Calculated properties

Within r2SCAN, ordered ZnAl0.25Ga0.75PO (No. 1) is found to have a mean nearest-neighbour distance of Al of 1.800 Å.